DFT results

Crystal  Symmetry  Functional  Result  observed
Gd3YO6  Ia-3  r2SCAN meta-GGA  mass per unit volume 7.02 g/cm3; energy relative to the most stable decomposition products -1 meV per atom; E_coh 7.07 eV per atom  -
Ge2TeS  P21/m  r²SCAN+rVV10  mass per unit volume 5.10 g/cm3; energy relative to the most stable decomposition products 75 meV per atom; E_coh 3.53 eV per atom  -
SrCaFeO3Cl  P4/nmm  r2SCAN meta-GGA  mass per unit volume 4.16 g/cm3; E_coh 5.23 eV per atom  -
triclinic ruthenium tetraphosphide  -  r2SCAN meta-GGA  mass per unit volume 4.79 g/cm3; energy relative to the most stable decomposition products -45 meV per atom; E_coh 4.50 eV per atom  density = 4.84 g/cm³ (h (triclinic), 298 K, X-ray density)
NaInSe2  I-42d  r2SCAN meta-GGA  mass per unit volume 4.05 g/cm3; E_coh 3.14 eV per atom  -
ZnBeSi2N4  I-4  r2SCAN meta-GGA  mass per unit volume 4.18 g/cm3; energy relative to the most stable decomposition products 51 meV per atom; E_coh 5.35 eV per atom  -
Cu2ZnGeSe2S2  Pmn21  r2SCAN meta-GGA  mass per unit volume 5.03 g/cm3; energy relative to the most stable decomposition products 7 meV per atom; E_coh 3.50 eV per atom  -
InSbTe4  C2/m  vdW-DF-cx  mass per unit volume 6.80 g/cm3; D(EF) 0.61 per eV per atom  -
Ag2Ga2TeS3  C2  r²SCAN+rVV10  mass per unit volume 5.18 g/cm3; energy relative to the most stable decomposition products 24 meV per atom; E_coh 3.52 eV per atom  -
alpha-zirconium tetrafluoride  -  r2SCAN meta-GGA  mass per unit volume 4.58 g/cm3; energy relative to the most stable decomposition products -1165 meV per atom; E_coh 5.89 eV per atom  ZrF4 (C2/c): cohesive energy = 5.85 eV per atom (heats of formation); ZrF4 (monoclinic, C2/c): density = 4.6 g/cm³ (single crystal)
MoNiB2  Pnma  r2SCAN meta-GGA  mass per unit volume 8.05 g/cm3; energy relative to the most stable decomposition products -3 meV per atom; E_coh 6.08 eV per atom; D(EF) 0.28 per eV per atom  -
Ti2MoPb  Fm-3m  r2SCAN meta-GGA  mass per unit volume 9.42 g/cm3; energy relative to the most stable decomposition products 132 meV per atom; E_coh 4.48 eV per atom; D(EF) 0.31 per eV per atom  -
Y2Ir2Sn  Immm  r²SCAN+rVV10  mass per unit volume 10.64 g/cm3; energy relative to the most stable decomposition products 22 meV per atom; E_coh 6.35 eV per atom; D(EF) 0.58 per eV per atom  -
MgCd3Se4  P-43m  r2SCAN meta-GGA  mass per unit volume 4.99 g/cm3; energy relative to the most stable decomposition products 3 meV per atom; E_coh 2.82 eV per atom  -
VMo2O6  Pmn21  r²SCAN+U  mass per unit volume 5.69 g/cm3; energy relative to the most stable decomposition products 11 meV per atom; D(EF) 0.03 per eV per atom  -
Ca3Ag2Sn3  Cmcm  r2SCAN meta-GGA  mass per unit volume 5.49 g/cm3; energy relative to the most stable decomposition products 29 meV per atom; E_coh 3.30 eV per atom; D(EF) 0.38 per eV per atom  -